With HSE06+BSE, we obtain for C3H5N9 (P-1) an exciton binding energy (lowest direct state) of 1.599 eV, a lowest bright exciton energy of 3.637 eV and a n(589 nm) with excitonic effects of 1.775. Calculations on Mo2TaB2 (P4/mbm) (+1.6% biaxial strain parallel to (001)) with r2SCAN meta-GGA yield a relative change in the (001) interplanar spacing of -0.948 %. Calculations on IrRb2CsO4 (I-4m2) with vdW-DF2 yield a cell volume per atom of 22.3 A^3/atom. With HISS, we obtain for W4Ru5Ag (C2/m) a N(E) within ~0.2 eV of E_F of 0.365 states/eV per atom. Calculations on Ga2B3N3P2 (I-4m2) (under 3 GPa) with r2SCAN meta-GGA (remark: doubtful: it relaxed to a cell whose proportions differ from the given one's by over 8%) yield a calculated band gap of 0.00 eV. Calculations on Fe4Sb5O13 (P-1) with GGA-PBEsol (remark: not the ground state) yield a net spin moment of 0.86 Bohr magnetons per atom. With GGA-PBEsol, we obtain for Ca6LiNa2N3S3 (C2/m) a conduction-band effective mass of 0.43 m_e. Calculations on Mo3Pd (Pm-3n) (on the lattice of Nb3Pd) with GGA-PBEsol yield a bulk modulus of 154 GPa.